Ag2AlBO4 [I-4] by r²SCAN => net magnetization 0.0 μ_B/atom
Cd3HgSe4 [I-42m] by r2SCAN+rVV10 => ρ 6.21 g/cc, energy above the convex hull of competing phases 10 meV/atom, atomization energy per atom 2.54 eV atom⁻¹
TiNbMn2Ni4Sb4 [I-4] by GGA-PBEsol => ρel-ph (T = 300 K, lowest-resistivity direction) 53.62 uOhm cm, average phonon-limited current spin polarization -55 %, absolute value of the average spin polarisation of the phonon-limited current 55 %, maximum current spin polarization in any direction (electron–phonon scattering only) 84 %
hafnium indium carbide MAX phase by phonons alone in r2SCAN, at 300 K => electronic mean free path ℓ at room temperature calculated with r²SCAN 16.2 nm
As4Cd2GeSi [I-4] by r2SCAN+rVV10 => V/N 24 Å^3/atom
InO2Sn [I4mm] by r²SCAN => ρ 5.31 g/cc, energy above the convex hull of competing phases 313 meV/atom, atomization energy per atom 4.00 eV atom⁻¹, total DOS at the Fermi energy 0.48 per eV per atom
Sn4As3Se [I4/mmm], start: r²SCAN by G₀W₀@r2SCAN => inelastic lifetime τ of 2 eV electrons in the G0W0 approximation 14.4 fs, inelastic mean free path of electrons at 2 eV from one-shot GW 13.6 nm, G0W0 hole lifetime at 2 eV 9.1 fs, inelastic scattering length of holes at 2 eV in the G0W0 approximation 6.9 nm, inelastic mean free path of electrons at 5 eV from one-shot GW 2.4 nm
Bi2Ti2O7 (bismuth pyrotitanate) [P41212] by r2SCAN+U => ρ 7.34 g/cc
CsPbF3 (cesium lead trifluoride) [Ima2] by HSE => calculated Eg (direct) 5.13 eV
ScOF (scandium oxyfluoride) [Pmn21] by r²SCAN => formation energy from the elements -4.0 eV atom⁻¹
In2Sb2Te3 [R-3m] by rev-vdW-DF2 => formation energy from the elements -0.2 eV atom⁻¹
NiSn(BO3)2 [R-3], temperature: 300 by r2SCAN+U => Γ_4ph/Γ_total of heat-carrying phonons at room temperature (r2SCAN+U, BTE) 3.1 %, mean free path at which the normalized cumulative κph reaches 0.5 at room temperature in r²SCAN+U BTE calculations 64.1 nm, r2SCAN+U isotope effect P = κ_pure/κ_nat − 1 on the lattice thermal conductivity at room temperature 4.3 %
Be5Si3 [Cmcm] by r²SCAN => ρ 2.09 g/cc, energy above the convex hull of competing phases 312 meV/atom, atomization energy per atom 3.81 eV atom⁻¹, total DOS at the Fermi energy 0.18 per eV per atom
alpha-vanadium oxysulfate [P4/n] by r2SCAN+U => K0 51 GPa
Be2SeTe [Pna21] by HSE => V/N 20 Å^3/atom
AlO6SbTi (100) [P42nm] by r2SCAN+U => surface formation energy 1.3 J/m2
Hf3K2O8 [C2/m] by HSE (remark: without LO-TO splitting) => ω_max(Γ) 954 cm-1
CsLiBe2I3BrCl2 [C2] by r2SCAN+rVV10 => formation energy from the elements -1.3 eV atom⁻¹
GePdSe (010) [Pca21] by r2SCAN+rVV10 => ionization potential 5.6 eV
CdMgP4Si2 [Pc] by HSEsol (remark: without LO-TO splitting) => ω_max(Γ) 513 cm-1
Be3Ru (100) [I4/mmm] by r²SCAN => work function φ 4.5 eV
NiO2Pd [I4122], temperature: 300 by Boltzmann equation in r2SCAN+U (remark: without scattering by spins) => average κ_lat (r2SCAN+U, 300 K) 27.7 W/m-K, smallest principal value of the lattice thermal conductivity tensor at room temperature from the Boltzmann transport equation with r²SCAN+U 26.79 W/m-K, lattice thermal conductivity anisotropy κ_max/κ_min at room temperature (r2SCAN+U, BTE) 1.05
BeCZn [F-43m] by HSE06 with spin-orbit coupling where it matters, over all directions => effective mass of electrons 0.34 m0
LiNiScSi [F-43m] by r²SCAN => K0 118 GPa